formula & symmetry & case & functional & result \\
\hline
PbSiGe$_2$ & Pmm2 & +0.8% uniaxial deformation along [100] & PET-MAD-S 1.6 (machine-learned potential) & E(ε) − E(0) 0.404 meV per atom; uniaxial tensile stress (negative in compression) 0.608 GPa \\
h-boron nitride & - & ε$_{biax}$ = -4.5% in the (0001) plane, all other strains zero & rev-vdW-DF2 & E(ε) − E(0) 137.8 meV per atom; avg. in-plane stress (+ = tension) -60.34 GPa \\
Rb$_2$Ge$_2$Br$_3$I$_3$ & Pmmm & 1.5 GPa & DFT (PBE) & unit-cell parameter a 5.408 Å; unit-cell parameter b 5.709 Å; lattice parameter c 11.74 Å; density 4.292 g cm⁻³; average nearest-neighbour interatomic distance 3.015 Å; Rb-site bond length averaged over the 12 nearest neighbours 4.007 Å \\
brannerite-type thorium titanate & - & under uniaxial strain of +3% in the [001] direction, other dimensions fixed & SevenNet-l3i5 (machine-learned potential) & minimum optical phonon frequency ω$_{min}$ at the Γ point (imaginary modes negative) 96.30 1/cm \\